[DD-r2SCAN] m-hafnia, yttrium replacing hafnium next to fluorine replacing oxygen, ground-state configuration in each charge state (remark: the supercell may bias an open shell's anisotropy; not checked against measurements): lowest eigenvalue of the elastic dipole tensor in charge state +1, with the Fermi level at the VBM (positive for lattice expansion) = 5.9 eV, second-largest principal value of the elastic dipole tensor Pij at q = +1 with the Fermi level at the valence band edge (positive sign for expansion) = 10.0 eV, maximum eigenvalue of the elastic dipole tensor Pij for q = +1 and EF = E_VBM (positive = expansive) = 11.7 eV
[DD-r2SCAN] aluminum nitride, calcium replacing aluminum next to calcium replacing aluminum, ground-state configuration in each charge state (remark: the spin is unsure; not checked against measurements): lowest eigenvalue of the elastic dipole tensor in charge state +1, with the Fermi level at the VBM (positive for lattice expansion) = 30.5 eV, second-largest principal value of the elastic dipole tensor Pij at q = +1 with the Fermi level at the valence band edge (positive sign for expansion) = 33.8 eV, maximum eigenvalue of the elastic dipole tensor Pij for q = +1 and EF = E_VBM (positive = expansive) = 35.7 eV
[DD-r2SCAN] 4H-silicon carbide, oxygen replacing carbon next to germanium replacing silicon, ground-state configuration in each charge state (remark: not checked against measurements): lowest eigenvalue of the elastic dipole tensor in charge state +2, with the Fermi level at the VBM (positive for lattice expansion) = -2.3 eV, second-largest principal value of the elastic dipole tensor Pij at q = +2 with the Fermi level at the valence band edge (positive sign for expansion) = 4.4 eV, maximum eigenvalue of the elastic dipole tensor Pij for q = +2 and EF = E_VBM (positive = expansive) = 4.4 eV
[HSE] α-aluminum oxide (space group R-3c, no. 167), germanium replacing aluminum next to carbon replacing oxygen, ground-state configuration in each charge state (remark: the supercell may bias an open shell's anisotropy; not checked against measurements): lowest eigenvalue of the elastic dipole tensor in charge state 0 (positive for lattice expansion) = 7.2 eV, intermediate eigenvalue of the elastic dipole tensor in charge state 0 (positive for lattice expansion) = 12.3 eV, maximum eigenvalue of the elastic dipole tensor Pij for q = 0 (positive = expansive) = 14.1 eV